DFT-r2SCAN gives triclinic ordered ZnAs1.25P0.75 (P1, No. 1) a crystal density of 4.593 g/cm³, an average nearest-neighbor distance ⟨d_NN⟩ of 2.334 Å, a lattice constant a of 5.225 Å, a b-axis lattice constant of 5.274 Å, a unit-cell parameter c of 9.564 Å and an average bond length from P to its 4 closest atoms of 2.348 Å.

DFT-r2SCAN predicts that tetragonal CaLa3Y4C16 (I4mm, No. 107) has a crystal density of 4.519 g/cm³, an average nearest-neighbor distance ⟨d_NN⟩ of 1.699 Å, a lattice constant a of 5.388 Å, a unit-cell parameter c of 25.43 Å, an average bond length from La to its 10 closest atoms of 2.745 Å and an average bond length from Ca to its 10 closest atoms of 2.730 Å.

DFT-r2SCAN gives monoclinic TiNb2Si5Ge (C2, No. 5) a crystal density of 5.629 g/cm³, an average nearest-neighbor distance ⟨d_NN⟩ of 2.581 Å, a lattice constant a of 4.784 Å, a b-axis lattice constant of 8.329 Å, a unit-cell parameter c of 6.614 Å and a lattice angle β of the conventional cell of 90.06 °.

DFT-r2SCAN gives monoclinic Mg2Zr6Co3Ru5 (Pm, No. 6) a crystal density of 8.196 g/cm³, an average nearest-neighbor distance ⟨d_NN⟩ of 2.716 Å, a lattice constant a of 7.805 Å, a b-axis lattice constant of 4.508 Å, a unit-cell parameter c of 7.805 Å and a lattice angle β of the conventional cell of 109.4 °.

DFT-HSE06 predicts that tetragonal Fr2NiF4 (I4/mmm, No. 139) has a crystal density of 5.245 g/cm³, an average nearest-neighbor distance ⟨d_NN⟩ of 2.209 Å, a lattice constant a of 6.691 Å, a unit-cell parameter c of 8.213 Å and an average distance between each F atom and its closest neighbour of 1.821 Å.

DFT-PBEsol predicts that monoclinic BaCaTiSe4 (P21/m, No. 11) has a crystal density of 4.582 g/cm³, an average nearest-neighbor distance ⟨d_NN⟩ of 2.564 Å, a lattice constant a of 6.846 Å, a b-axis lattice constant of 6.863 Å, a unit-cell parameter c of 8.770 Å and a lattice angle β of the conventional cell of 107.8 °.

DFT-PBEsol predicts that Co3Si (I4/mmm) has a crystal density of 8.145 g/cm³, an average nearest-neighbor distance ⟨d_NN⟩ of 2.385 Å and an average bond length from Co to its 8 closest atoms of 2.385 Å.

DFT-r2SCAN predicts that triclinic ZnCdSn2As4 (P1, No. 1) has a crystal density of 5.541 g/cm³, an average nearest-neighbor distance ⟨d_NN⟩ of 2.540 Å, a lattice constant a of 7.312 Å, a b-axis lattice constant of 7.319 Å, a unit-cell parameter c of 13.40 Å and an average bond length from Sn to its 4 closest atoms of 2.625 Å.

DFT-r2SCAN predicts that trigonal ZrTa3W8 (P3m1, No. 156) has a crystal density of 16.52 g/cm³, an average nearest-neighbor distance ⟨d_NN⟩ of 2.768 Å, a lattice constant a of 5.313 Å, a unit-cell parameter c of 8.652 Å, an average bond length from Ta to its 16 closest atoms of 3.141 Å and an average bond length from Zr to its 16 closest atoms of 3.154 Å.

DFT-r2SCAN predicts that Mg6SeS2Te3 (P31m) has a crystal density of 3.273 g/cm³, an average nearest-neighbor distance ⟨d_NN⟩ of 2.558 Å, a lattice constant a of 7.484 Å, a unit-cell parameter c of 7.026 Å, an average bond length from Se to its 4 closest atoms of 2.634 Å and an average bond length from S to its 4 closest atoms of 2.514 Å.

DFT-r2SCAN gives cubic CoPt3Al4 (Im-3m, No. 229) a crystal density of 11.28 g/cm³, an average nearest-neighbor distance ⟨d_NN⟩ of 2.620 Å, a lattice constant a of 6.050 Å, an average bond length from Co to its 8 closest atoms of 2.620 Å and an average bond length from Pt to its 8 closest atoms of 2.620 Å.

DFT-HSE06 gives orthorhombic Ga4AlP3As2 (F222, No. 22) a crystal density of 4.279 g/cm³, an average nearest-neighbor distance ⟨d_NN⟩ of 2.394 Å and an average bond length from Ga to its 4 closest atoms of 2.392 Å.